First-principles data

| Formula | Symmetry | System | Method | Calculated band gap [eV] |
|---|---|---|---|---|
| HfGeTiO$_{6}$ | P3m1 | constrained to the HfZrTiO$_{6}$ lattice | LDA | 1.50 |